Simulation summary

B2GP-PLYP-D3(BJ)//ωB97X-D3(BJ) predicts that the gas-phase dissociative electron attachment e⁻ + TiCp2Cl2 → TiCpCl2 + Cp⁻ (remark: not checked against measurements) has a thermochemical threshold Eth(0 K) of 1.02 eV.